G0W0 from r2SCAN + r2SCAN relaxation energies gives nitrogen at an interstitial site in beta-Ga2O3 (remark: a lower state may be missing; the host's gap may be too narrow; not converged with the cell's size; not checked against measurements) a transition level ε(0/-) measured from the VBM of 3.82 eV.
r2SCAN+rVV10 with HSE06 band edges + a hydrogenic model with r2SCAN's band mass gives aluminum at an interstitial site in rhombohedral Bi2Te3 (remark: a lower state may be missing; spin-orbit coupling matters here, and is left out; this method missed its lab check) a transition level ε(+/0) measured from the VBM of 0.84 eV and a transition level ε(+/0) measured down from the CBM of 0.00 eV.